First-principles data

Task: estimate the hybrid DFT (HSE06) result for BaCu<sub>2</sub>O<sub>2</sub> (I4<sub>1</sub>/amd).
Answer: phonon thermal conductivity along a at 300 K from the BTE with HSE06 force constants 2.85 W/m-K, lattice thermal conductivity along the b axis at 300 K from the Boltzmann transport equation with HSE06 2.85 W/m-K, lattice thermal cond. κ<sub>latt</sub> ∥ c (T = 300 K, HSE06, Boltzmann eq.) 1.84 W/m-K, κ-weighted median phonon MFP (HSE06, BTE, 300 K) 9.4 nm, mean lattice contribution to the thermal conductivity at 300 K with all elements monoisotopic (Boltzmann equation, HSE06) 2.53 W/m-K and fractional four-phonon scattering rate Γ<sub>4</sub>/Γ<sub>tot</sub> of heat-carrying phonons at 300 K from the HSE06 Boltzmann transport equation (BTE) 17.1 %

Q: What does hybrid DFT (HSE06) give for Ca3N2 (R-3c)?
A: The phonon thermal conductivity along a at 300 K from the BTE with HSE06 force constants is 7.18 W/m-K, the lattice thermal conductivity along the b axis at 300 K from the Boltzmann transport equation with HSE06 is 7.18 W/m-K, the lattice thermal cond. κ<sub>latt</sub> ∥ c (T = 300 K, HSE06, Boltzmann eq.) is 8.49 W/m-K, the κ-weighted median phonon MFP (HSE06, BTE, 300 K) is 32.9 nm, the mean lattice contribution to the thermal conductivity at 300 K with all elements monoisotopic (Boltzmann equation, HSE06) is 7.70 W/m-K and the fractional four-phonon scattering rate Γ<sub>4</sub>/Γ<sub>tot</sub> of heat-carrying phonons at 300 K from the HSE06 Boltzmann transport equation (BTE) is 3.5 %.

Task: estimate the hybrid DFT (HSE06) result for TlTaTeO<sub>6</sub> (P312).
Answer: phonon thermal conductivity along a at 300 K from the BTE with HSE06 force constants 3.55 W/m-K, lattice thermal conductivity along the b axis at 300 K from the Boltzmann transport equation with HSE06 3.55 W/m-K, lattice thermal cond. κ<sub>latt</sub> ∥ c (T = 300 K, HSE06, Boltzmann eq.) 0.38 W/m-K, κ-weighted median phonon MFP (HSE06, BTE, 300 K) 11.0 nm, mean lattice contribution to the thermal conductivity at 300 K with all elements monoisotopic (Boltzmann equation, HSE06) 2.50 W/m-K and fractional four-phonon scattering rate Γ<sub>4</sub>/Γ<sub>tot</sub> of heat-carrying phonons at 300 K from the HSE06 Boltzmann transport equation (BTE) 18.1 %

Task: estimate the hybrid DFT (HSE06) result for margarosanite (Ca<sub>2</sub>PbSi<sub>3</sub>O<sub>9</sub>).
Answer: phonon thermal conductivity along a at 300 K from the BTE with HSE06 force constants 1.78 W/m-K, lattice thermal conductivity along the b axis at 300 K from the Boltzmann transport equation with HSE06 1.72 W/m-K, lattice thermal cond. κ<sub>latt</sub> ∥ c (T = 300 K, HSE06, Boltzmann eq.) 1.54 W/m-K, κ-weighted median phonon MFP (HSE06, BTE, 300 K) 20.5 nm, mean lattice contribution to the thermal conductivity at 300 K with all elements monoisotopic (Boltzmann equation, HSE06) 1.72 W/m-K and fractional four-phonon scattering rate Γ<sub>4</sub>/Γ<sub>tot</sub> of heat-carrying phonons at 300 K from the HSE06 Boltzmann transport equation (BTE) 9.2 %